formula; space group; case; theory; remark; result
GeO₅TiZn; C2/c; -; r²SCAN; -; ΔH_f -2.33 eV/atom
dry ice (CO₂); -; -1.5% strain applied along the [110] axis; HSE06+D3; -; calculated direct gap E_g,dir 8.551 eV
AgAu₂In₂Pt; R3m; under 6 GPa; SevenNet-0 (machine-learned potential); -; V/N 20.8 Å3/atom
Al₃GeSc₂Si; P1; -; r2SCAN+D3(BJ); -; calculated energy gap 0.00 eV
SrB2MnO6; R-3; spins parallel; PBEsol; -; "cell length a 4.791 angstrom; c lattice constant 16.25 angstrom; theoretical density 4.011 g/cm³; average nearest-neighbor distance 1.546 angstrom"
Zr2S3; C2/m; -1.5% uniaxial strain along [100]; r²SCAN; -; "DOS within ~0.2 eV of E_F 0.459 states/eV per atom; energy difference ΔE with respect to the unstrained lattice 1.770 meV atom⁻¹; uniaxial tensile stress (negative in compression) -1.868 GPa"
Sr2PbTiO6; P4mm; -; MACE-MPA-0 (machine-learned potential); doubtful: it relaxed to a cell whose proportions differ from the given one's by over 8%; "Hill shear modulus 33.80 GPa; polycrystalline Young's modulus (Hill) 88.29 GPa; C11 154.6 GPa; C12 76.54 GPa; C13 53.99 GPa; C33 72.65 GPa"
Sc2C; P-3m1; -; HSE06; -; calculated energy gap 0.00 eV
In₅NiY₃; P6̄2m; -; HSE06; without LO-TO splitting; highest phonon wavenumber at q = 0 (without LO–TO splitting) 173 cm^-1
ordered Ba₀.₅Ca₀.₅TiO₃; Amm2; -; vdW-DF-C09; -; reciprocal of the direction-averaged inverse hole effective mass 1.259 m₀
InNiPdSn; P4mm; uniaxial [001] strain of -3.6%, laterally clamped; SOGGA; -; calculated energy gap 0.00 eV
Au₄GePd₄; I4/mmm; -; r²SCAN; -; "theoretical density 14.62 g/cm³; average nearest-neighbor distance 2.705 angstrom; cell length a 8.275 angstrom; c lattice constant 4.265 angstrom; average Pd-site bond length (12 nearest neighbors) 2.866 angstrom"
Ir₂LiSc₄; R3̄m; -; LDA; -; V/N 17.9 Å3/atom
CsH₃Sr; Pm3̄m; -; HSE06+D3(BJ); -; calculated direct gap E_g,dir 3.865 eV
GaAlS3; Cmc21; -; PBE0; -; calculated energy gap 4.30 eV
CrRu₆Sn; P4/mmm; -; PET-OMat-S (machine-learned potential); -; bulk modulus B_0 234 GPa